Computed values

compound & symmetry & method & tuned short-range Fock exchange fraction α [%] & mean-square spread of the Wannier orbital chosen for optimal tuning [Å²] \\
\hline
Cs2PbHgF6 & R-3 & an optimally tuned hybrid (PBE-based) & 36.8 & 0.96 \\
tetragonal Tl3BaCl5 & I4/mmm & an optimally tuned hybrid (PBE-based) & 41.9 & 1.66 \\